DFT results

| Formula | Symmetry | Functional | Remark | Result |
|---|---|---|---|---|
| trigonal Cl6LiRb2V | #164 | r2SCAN+rVV10 | the magnetic order is undecided | largest atomic moment 1.71 μB; magnetisation 0.00 T |
| monoclinic AgNiO4Os | #10 | r2SCAN+U | - | largest atomic moment 1.62 μB; magnetisation 0.12 T; lead of parallel spins over the best other order -83 meV per magnetic atom |
| Ag6Cr2O9 | R-3 | r²SCAN | - | energy of formation -0.95 eV/atom |
| RbKS | Pnma | HSEsol | - | net moment 0.00 μB/atom |
| trigonal GeTe4Y4 | #164 | r2SCAN+rVV10 | - | energy of formation -1.52 eV/atom |
| tetragonal NaORb | #129 | HSE | - | volume 18.0 Å³/atom |
| BaCrF6 | R-3m | GGA-PBE | - | density 4.32 g/cm³; energy above competing phases -55 meV/atom; cohesive energy 4.70 eV/atom; states at Fermi level 0.49 per eV per atom |
| MgCd2Tl | Fm-3m | r²SCAN | - | energy of formation 0.10 eV/atom |
| tetragonal OsS2Ta2 | #139 | r2SCAN+rVV10 | - | energy of formation -0.60 eV/atom |
| Ti9N | P63/mmc | r²SCAN | - | volume 15.8 Å³/atom |
| tetragonal AgBr6Cs2Cu | #139 | r2SCAN+rVV10 | - | net moment 0.00 μB/atom |
| orthorhombic HfOsP | #62 | LDA | - | energy of formation -0.98 eV/atom |
| tetragonal IRuSi | #129 | optB86b-vdW | - | volume 27.1 Å³/atom |
| antifluorite potassium hexabromoplatinate | - | GGA-PBE | - | net moment 0.00 μB/atom |
| monoclinic ClISnY2 | #10 | HSE | - | calculated least direct gap 0.22 eV |
| rhombohedral Cs3TaTe4 | #161 | GGA-PBE | - | volume 50.2 Å³/atom |